DFT results

At the PBE0-D3(BJ)/SMD//B3LYP-D4 with no outer waters level, the aqueous conversion of [VOF2(OH)(H2O)2] (distorted octahedral, singlet) to [VOF2(OH)] (tetrahedral, singlet) (balanced by liquid water) (remark: not checked against measurements) shows a standard free energy change ΔG° at 25 °C of -10.9 kJ mol⁻¹.
According to ωB97M-V/SMD//B3LYP-D4 with 12 explicit outer waters and a learned potential's vibrations, the aqueous conversion of [Mn(OH)2(H2O)4] (octahedral, sextet) to [Mn(OH)2(H2O)3] (trigonal bipyramidal, sextet) (balancing H2O in the liquid state) (remark: not checked against measurements; unsure by about 10 kJ/mol) has a standard free energy change ΔG° at 25 °C of 7.0 kJ mol⁻¹.
According to PBE0-D3(BJ)/SMD//B3LYP-D4 with no outer waters, the aqueous conversion of [ZnCl(H2O)5]⁺ (octahedral, singlet) to [ZnCl(H2O)3]⁺ (tetrahedral, singlet) (balancing H2O in the liquid state) (remark: not checked against measurements) has a standard free energy change ΔG° at 25 °C of -1.0 kJ mol⁻¹.
At the LC-ωPBE-D3(BJ)/SMD//B3LYP-D4 with no outer waters level, the aqueous conversion of [Sn(OH)(H2O)3]⁺ (distorted seesaw, singlet) to [Sn(OH)(H2O)2]⁺ (trigonal pyramidal, singlet) (balanced by liquid water) (remark: not checked against measurements) shows a standard free energy change ΔG° at 25 °C of -2.4 kJ mol⁻¹.
According to LC-ωPBE-D3(BJ)/SMD//B3LYP-D4 with no outer waters, the aqueous conversion of [Ta(C4H4O6)(OH)3(H2O)] (distorted octahedral, singlet, ligand bound by 1 alcohol O and 1 carboxyl O, protonated at alcohol O and carboxyl O) to [Ta(C4H4O6)(OH)3(H2O)2] (pentagonal bipyramidal, singlet, ligand bound by 1 alcohol O and 1 carboxyl O, protonated at alcohol O and carboxyl O) (balanced by liquid water; ligand, in any protonation state: L-tartrate) (remark: not checked against measurements) has a standard free energy change ΔG° at 25 °C of 37.3 kJ mol⁻¹.
At the r2SCAN-D4/SMD//B3LYP-D4 with no outer waters level, the aqueous conversion of C4H7NO4 (singlet, closed by a hydrogen bond from an acidic OH to another of its oxygens, protonated at amine N and carboxyl O) to C4H7NO4 (singlet, protonated at amine N and carboxyl O) (ligand, in any protonation state: L-aspartate) (remark: not checked against measurements) shows a standard free energy change ΔG° at 25 °C of 11.6 kJ mol⁻¹.
According to r2SCAN-D4/SMD//B3LYP-D4 with no outer waters, the aqueous conversion of [Ti(C4H4O6)(OH)2(H2O)2] (distorted octahedral, singlet, ligand bound by 1 alcohol O and 1 carboxyl O, protonated at alcohol O and carboxyl O) to [Ti(C4H4O6)(OH)2(H2O)] (octahedral, singlet, ligand bound by 1 alcohol OH and 2 carboxyl O, protonated at alcohol O and coordinated alcohol O) (balanced by liquid water; ligand, in any protonation state: L-tartrate) (remark: not checked against measurements) has a standard free energy change ΔG° at 25 °C of 11.8 kJ mol⁻¹.
At the ωB97M-V/SMD//B3LYP-D4 with no outer waters level, the aqueous conversion of [Sn(HPO4)(H2O)3] (distorted seesaw, singlet, ligand bound by 1 phosphoryl O, protonated at phosphoryl O) to [Sn(H2PO4)(OH)(H2O)2] (seesaw, singlet, ligand bound by 1 phosphoryl O, protonated at phosphoryl O ×2) (balanced by liquid water; ligand, in any protonation state: phosphate) (remark: not checked against measurements) shows a standard free energy change ΔG° at 25 °C of -2.5 kJ mol⁻¹.
According to r2SCAN-D4/SMD//B3LYP-D4 with no outer waters, the aqueous conversion of [TiO(C3H2O4)(OH)2]²⁻ (distorted square pyramidal, singlet, ligand bound by 2 carboxyl O) to [Ti(C3H2O4)(OH)4]²⁻ (trigonal bipyramidal, singlet, ligand bound by 1 carboxyl O) (balanced by liquid water; ligand, in any protonation state: malonate) (remark: not checked against measurements) has a standard free energy change ΔG° at 25 °C of 14.0 kJ mol⁻¹.
At the LC-ωPBE-D3(BJ)/SMD//B3LYP-D4 with no outer waters level, the aqueous conversion of [Si(C3H2O4)(OH)3]⁻ (trigonal bipyramidal, singlet, ligand bound by 2 carboxyl O) to [Si(C3H2O4)(OH)3]⁻ (tetrahedral, singlet, ligand bound by 1 carboxyl O) (ligand, in any protonation state: malonate) (remark: not checked against measurements) shows a standard free energy change ΔG° at 25 °C of 5.9 kJ mol⁻¹.
At the LC-ωPBE-D3(BJ)/SMD//B3LYP-D4 with no outer waters level, the aqueous conversion of [Si(C4H4O6)(OH)3]⁻ (trigonal bipyramidal, singlet, ligand bound by 1 alcohol O and 1 carboxyl O, protonated at alcohol O and carboxyl O) to [Si(C4H3O6)(OH)2]⁻ (tetrahedral, singlet, ligand bound by 1 alcohol O and 1 carboxyl O, protonated at alcohol O) (balanced by liquid water; ligand, in any protonation state: L-tartrate) (remark: not checked against measurements) shows a standard free energy change ΔG° at 25 °C of 17.5 kJ mol⁻¹.
According to r2SCAN-D4/SMD//B3LYP-D4 with no outer waters, the aqueous conversion of [Ce(C3H2O4)(H2O)8]⁺ (tricapped trigonal prismatic, doublet, ligand bound by 1 carboxyl O) to [Ce(C3H2O4)(H2O)7]⁺ (square antiprismatic, doublet, ligand bound by 1 carboxyl O) (balanced by liquid water; ligand, in any protonation state: malonate) (remark: not checked against measurements; Ce's f orbital was held fixed, which can move it by several kJ/mol) has a standard free energy change ΔG° at 25 °C of 6.5 kJ mol⁻¹.
At the PBE0-D3(BJ)/SMD//B3LYP-D4 with no outer waters level, the aqueous conversion of [Bi(OH)3] (trigonal pyramidal, singlet) to [Bi(OH)3(H2O)] (seesaw, singlet) (balanced by liquid water) (remark: not checked against measurements) shows a standard free energy change ΔG° at 25 °C of 9.4 kJ mol⁻¹.
At the LC-ωPBE-D3(BJ)/SMD//B3LYP-D4 with no outer waters level, the aqueous conversion of [In(C8H5O4)(OH)(H2O)4]⁺ (octahedral, singlet, ligand bound by 1 carboxyl O, protonated at carboxyl O) to [In(C8H5O4)(OH)(H2O)3]⁺ (octahedral, singlet, ligand bound by 2 carboxyl O, protonated at carboxyl O) (balanced by liquid water; ligand, in any protonation state: phthalate) (remark: not checked against measurements) shows a standard free energy change ΔG° at 25 °C of -4.2 kJ mol⁻¹.
At the LC-ωPBE-D3(BJ)/SMD//B3LYP-D4 with no outer waters level, the aqueous conversion of [Mn(NH2OH)2(H2O)4]²⁺ (octahedral, sextet, ligand bound by 1 O on N and 1 amine N, protonated at O on N and amine N) to [Mn(NH2OH)2(H2O)4]²⁺ (octahedral, sextet, ligand bound by 2 O on N, protonated at amine N ×2) (ligand, in any protonation state: hydroxylamine) (remark: not checked against measurements) shows a standard free energy change ΔG° at 25 °C of 11.4 kJ mol⁻¹.
According to ωB97M-V/SMD//B3LYP-D4 with no outer waters, the aqueous conversion of [Ba(HO2)(H2O)8]⁺ (capped square antiprismatic, singlet, ligand bound by 1 O, protonated at O) to [Ba(HO2)(H2O)7]⁺ (square antiprismatic, singlet, ligand bound by 1 O, protonated at O) (balanced by liquid water; ligand, in any protonation state: peroxide) (remark: not checked against measurements) has a standard free energy change ΔG° at 25 °C of -5.2 kJ mol⁻¹.
At the LC-ωPBE-D3(BJ)/SMD//B3LYP-D4 with no outer waters level, the aqueous conversion of [WO2(C3H3O4)(OH)(H2O)] (distorted octahedral, singlet, ligand bound by 2 carboxyl O, protonated at carboxyl O) to [WO2(C3H3O4)(OH)(H2O)] (octahedral, singlet, ligand bound by 2 carboxyl O, protonated at carboxyl O) (ligand, in any protonation state: malonate) (remark: not checked against measurements) shows a standard free energy change ΔG° at 25 °C of 11.9 kJ mol⁻¹.
According to r2SCAN-D4/SMD//B3LYP-D4 with no outer waters, the aqueous conversion of [Zn(C2H5O7P2)(H2O)4]⁻ (octahedral, singlet, ligand bound by 2 phosphoryl O, protonated at alcohol O and phosphoryl O) to [Zn(C2H5O7P2)(H2O)3]⁻ (trigonal bipyramidal, singlet, ligand bound by 2 phosphoryl O, protonated at alcohol O and phosphoryl O) (balanced by liquid water; ligand, in any protonation state: 1-hydroxyethane-1,1-diphosphonate) (remark: not checked against measurements) has a standard free energy change ΔG° at 25 °C of 9.9 kJ mol⁻¹.
According to LC-ωPBE-D3(BJ)/SMD//B3LYP-D4 with no outer waters, the aqueous conversion of [MoF4(H2O)2] (octahedral, triplet) to [MoF4(H2O)2] (octahedral, singlet) (remark: not checked against measurements; a structure keeps a stray imaginary mode) has a standard free energy change ΔG° at 25 °C of 85.1 kJ mol⁻¹.
According to LC-ωPBE-D3(BJ)/SMD//B3LYP-D4 with no outer waters, the aqueous conversion of [Co(C2F3O2)(H2O)5]⁺ (octahedral, quartet, ligand bound by 1 carboxyl O) to [Co(C2F3O2)(H2O)4]⁺ (octahedral, quartet, ligand bound by 2 carboxyl O) (balanced by liquid water; ligand, in any protonation state: trifluoroacetate) (remark: not checked against measurements) has a standard free energy change ΔG° at 25 °C of 5.3 kJ mol⁻¹.
At the LC-ωPBE-D3(BJ)/SMD//B3LYP-D4 with no outer waters level, the aqueous conversion of [ReO2(O2)(OH)(H2O)] (roughly octahedral, singlet, ligand bound by 2 O) to [ReO3(HO2)(H2O)] (trigonal bipyramidal, singlet, ligand bound by 1 O, protonated at O) (balanced by liquid water; ligand, in any protonation state: peroxide) (remark: not checked against measurements) shows a standard free energy change ΔG° at 25 °C of 9.3 kJ mol⁻¹.
According to PBE0-D3(BJ)/SMD//B3LYP-D4 with no outer waters, the aqueous conversion of [Ru(C3H5O3)(H2O)4]²⁺ (octahedral, doublet, ligand bound by 1 alcohol OH and 1 carboxyl O, protonated at coordinated alcohol O) to [Ru(C3H5O3)(H2O)5]²⁺ (octahedral, doublet, ligand bound by 1 alcohol O, protonated at carboxyl O) (balanced by liquid water; ligand, in any protonation state: L-lactate) (remark: not checked against measurements) has a standard free energy change ΔG° at 25 °C of 8.6 kJ mol⁻¹.
According to LC-ωPBE-D3(BJ)/SMD//B3LYP-D4 with no outer waters, the aqueous conversion of [TaO(C2H4NO2)2(OH)(H2O)] (distorted pentagonal bipyramidal, singlet, ligand bound by 2 amine N and 2 carboxyl O) to [TaO(C2H4NO2)(C2H5NO2)(OH)2] (octahedral, singlet, ligand bound by 1 amine N and 2 carboxyl O, protonated at amine N) (balanced by liquid water; ligand, in any protonation state: glycinate) (remark: not checked against measurements) has a standard free energy change ΔG° at 25 °C of 6.2 kJ mol⁻¹.
According to PBE0-D3(BJ)/SMD//B3LYP-D4 with no outer waters, the aqueous conversion of [Cu(C3H2O4)(H2O)2]⁻ (T-shaped, singlet, ligand bound by 1 carboxyl O) to [Cu(C3H2O4)(H2O)]⁻ (T-shaped, singlet, ligand bound by 2 carboxyl O) (balanced by liquid water; ligand, in any protonation state: malonate) (remark: not checked against measurements) has a standard free energy change ΔG° at 25 °C of -12.1 kJ mol⁻¹.